Calculated properties

a single Co adatom on Cu(100) with Pd in a quarter of its top layer was studied in RPBE (remark: not checked against measurements; the added element's arrangement is assumed), where its hopping diffusion barrier E_hop along the lowest-barrier direction equals 0.568 eV and its surface exchange barrier equals 0.719 eV.
Within r²SCAN+rVV10, Ag/Pt(111) (single adatom, 3% biaxial compression) (remark: not checked against measurements; the program warned about an electronic state) is found to have a hopping diffusion barrier E_hop along the lowest-barrier direction of 0.095 eV.